Crystal & Functional & Remark & Thermochemical threshold at 0 K [eV] \\
\hline
the gas-phase ion-pair formation e⁻ + ScCp2Br → ScCp2⁺ + Br⁻ + e⁻ & PBE0-D3(BJ)//ωB97X-D3(BJ) & not checked against measurements & 6.23 \\
gas-phase dissociative ionization e⁻ + InCl3(NHMe2) → InCl2(NHMe2)⁺ + Cl + 2 e⁻ & CCSD(T)//ωB97X-D3(BJ) & not checked against measurements & 10.84 \\